First-principles data

Task: estimate the r²SCAN result for Lu replacing Ba in tetragonal TiBaO3 (substituted fraction x = 1/8) (remark: doubtful: the result may have an error that comes from the set-up or the analysis).
Answer: ⟨dNN⟩ (dopant site, 12-fold coordination) 2.769 Å

Q: What does r²SCAN give for Pb replacing Mg in trigonal AlAu2Y3Mg3 [P31m, trigonal] (substituted fraction x = 1/9)?
A: The ⟨dNN⟩ (dopant site, 12-fold coordination) is 3.265 Å and the relative change in mean atomic volume is 0.247 %.

Task: estimate the GGA-PBEsol result for Ga replacing Tl in tetragonal Tl2CuAgCl6 [I4/mmm, tetragonal] (substituted fraction x = 1/8) (remark: doubtful: the cell's symmetry or starting geometry may have kept it from a lower structure).
Answer: ⟨dNN⟩ (dopant site, 12-fold coordination) 3.401 Å and relative change in mean atomic volume -0.400 %

Task: estimate the r²SCAN result for Au substituting for Cu (site 3 of 3) in AgCu3Zn4 [P4/mmm] (1 in 12).
Answer: ⟨dNN⟩ (dopant site, 12-fold coordination) 2.690 Å and relative change in mean atomic volume 1.698 %